Compound	Functional	Remark	Result
dissociation of adsorbed SiBr2Cl2 into SiBr2Cl* and Cl* on Si-terminated NbSi2(10-12)	harmonic transition-state theory on rev-vdW-DF2	this method missed its lab check on barriers; a lower path, on which other bonds change too, may exist	log10(k_1/s⁻¹), forward step, T = 200 °C 8.6; log10(k_1/s⁻¹), forward step, T = 300 °C 9.3; log10(k_1/s⁻¹), forward step, T = 400 °C 9.7; log₁₀(k_−1/s⁻¹), reverse step, per site with θ = 1 for each reacting adsorbate, T = 300 °C -2.8; log10 of the reactive uptake coefficient per gas-surface collision at T = 300 °C -4.0
MoOCl3* dissociation to MoCl3* + O* at the (321) surface of molybdenum	harmonic transition-state theory on optB88-vdW//rev-vdW-DF2	the same calculation in rev-vdW-DF2 missed its lab check on barriers; it probably has a faster way to split; a reactant or product has no intact minimum; further bonds break past the saddle	log10(k_1/s⁻¹), forward step, T = 200 °C 8.3; log10(k_1/s⁻¹), forward step, T = 300 °C 9.2; log10(k_1/s⁻¹), forward step, T = 400 °C 9.9; log10 of the reactive uptake coefficient per gas-surface collision at T = 300 °C 0.0
CH3CH2CH2CH2* dissociation to CH3CH2CH2CH* + H* at the (211) surface of rhodium	harmonic transition-state theory on r2SCAN+rVV10//rev-vdW-DF2	the same calculation in rev-vdW-DF2 missed its lab check on barriers; the slab's lower magnetic state isn't used	log10(k_1/s⁻¹), forward step, T = 200 °C 10.5; log10(k_1/s⁻¹), forward step, T = 300 °C 11.0; log10(k_1/s⁻¹), forward step, T = 400 °C 11.3; log₁₀(k_−1/s⁻¹), reverse step, per site with θ = 1 for each reacting adsorbate, T = 300 °C 8.0
the reaction Al(C2H5)2F* → Al(C2H5)2* + F* on Al-terminated Al3Ta(110)	harmonic transition-state theory on RPBE//rev-vdW-DF2	-	log10(k_1/s⁻¹), forward step, T = 200 °C 6.4; log10(k_1/s⁻¹), forward step, T = 300 °C 7.5; log10(k_1/s⁻¹), forward step, T = 400 °C 8.3; log₁₀(k_−1/s⁻¹), reverse step, per site with θ = 1 for each reacting adsorbate, T = 300 °C 10.6; log10 of the reactive uptake coefficient per gas-surface collision at T = 300 °C -5.7
elementary step CH2NH* + * → CH2* + NH* on Cu(111)	harmonic transition-state theory on RPBE//rev-vdW-DF2	-	log10(k_1/s⁻¹), forward step, T = 200 °C -7.4; log10(k_1/s⁻¹), forward step, T = 300 °C -4.1; log10(k_1/s⁻¹), forward step, T = 400 °C -1.8; log₁₀(k_−1/s⁻¹), reverse step, per site with θ = 1 for each reacting adsorbate, T = 300 °C 6.1; log10 of the reactive uptake coefficient per gas-surface collision at T = 300 °C -19.1
dissociation of adsorbed cyclo[CH2CH2CH2CH2CH2] into cyclo[CH2CH2CH2CH2CH]* and H* on Hf/N-terminated HfN(100)	harmonic transition-state theory on optB88-vdW//rev-vdW-DF2	the same calculation in rev-vdW-DF2 missed its lab check on barriers; the program warned about an electronic state	log10(k_1/s⁻¹), forward step, T = 200 °C -0.1; log10(k_1/s⁻¹), forward step, T = 300 °C 2.0; log10(k_1/s⁻¹), forward step, T = 400 °C 3.5; log₁₀(k_−1/s⁻¹), reverse step, per site with θ = 1 for each reacting adsorbate, T = 300 °C -1.6; log10 of the reactive uptake coefficient per gas-surface collision at T = 300 °C -8.8
CH3CH2CH2C* dissociation to CH2CH2CH2C* + H* at the (211) surface of iridium	harmonic transition-state theory on RPBE//rev-vdW-DF2	-	log10(k_1/s⁻¹), forward step, T = 200 °C 8.3; log10(k_1/s⁻¹), forward step, T = 300 °C 9.0; log10(k_1/s⁻¹), forward step, T = 400 °C 9.4; log₁₀(k_−1/s⁻¹), reverse step, per site with θ = 1 for each reacting adsorbate, T = 300 °C 5.5
dissociation of adsorbed CH2N into HCN* and H* on Si-terminated CoSi2(111)	harmonic transition-state theory on r2SCAN+rVV10//rev-vdW-DF2	the same calculation in rev-vdW-DF2 missed its lab check on barriers	log10(k_1/s⁻¹), forward step, T = 200 °C 2.9; log10(k_1/s⁻¹), forward step, T = 300 °C 4.6; log10(k_1/s⁻¹), forward step, T = 400 °C 5.8; log₁₀(k_−1/s⁻¹), reverse step, per site with θ = 1 for each reacting adsorbate, T = 300 °C 4.3
formation of CHNH2* and H* from adsorbed CH2NH2 on (010)-oriented ScSi with Sc/Si surface termination (Miller indices for c < a < b)	harmonic transition-state theory on r2SCAN+rVV10//rev-vdW-DF2	the same calculation in rev-vdW-DF2 missed its lab check on barriers	log10(k_1/s⁻¹), forward step, T = 200 °C -3.8; log10(k_1/s⁻¹), forward step, T = 300 °C -0.9; log10(k_1/s⁻¹), forward step, T = 400 °C 1.2; log₁₀(k_−1/s⁻¹), reverse step, per site with θ = 1 for each reacting adsorbate, T = 300 °C 5.0
dissociation of Al(CH3CH(CH2)CH3)3Cl* into Al(CH3CH(CH2)CH3)3* and Cl* on Al/Co-terminated CoAl(110)	harmonic transition-state theory on optB88-vdW//rev-vdW-DF2	the same calculation in rev-vdW-DF2 missed its lab check on barriers; the program warned about an electronic state; the barrier may be too low, as DFT didn't follow the whole path	log10(k_1/s⁻¹), forward step, T = 200 °C 9.7; log10(k_1/s⁻¹), forward step, T = 300 °C 10.2; log10(k_1/s⁻¹), forward step, T = 400 °C 10.6; log₁₀(k_−1/s⁻¹), reverse step, per site with θ = 1 for each reacting adsorbate, T = 300 °C 7.4
CH3C(CH2)CHC(CH2)CH2* dissociation to CH3C(CH)CHC(CH2)CH2* + H* at the (10-15) surface of ruthenium	harmonic transition-state theory on RPBE//rev-vdW-DF2	-	log10(k_1/s⁻¹), forward step, T = 200 °C 6.4; log10(k_1/s⁻¹), forward step, T = 300 °C 7.6; log10(k_1/s⁻¹), forward step, T = 400 °C 8.5; log₁₀(k_−1/s⁻¹), reverse step, per site with θ = 1 for each reacting adsorbate, T = 300 °C 9.0
AlH3F* dissociation to AlH2F* + H* at the (110) surface of tungsten	harmonic transition-state theory on r2SCAN+rVV10//rev-vdW-DF2	the same calculation in rev-vdW-DF2 missed its lab check on barriers	log10(k_1/s⁻¹), forward step, T = 200 °C 12.9; log10(k_1/s⁻¹), forward step, T = 300 °C 12.9; log10(k_1/s⁻¹), forward step, T = 400 °C 12.9; log₁₀(k_−1/s⁻¹), reverse step, per site with θ = 1 for each reacting adsorbate, T = 300 °C 10.1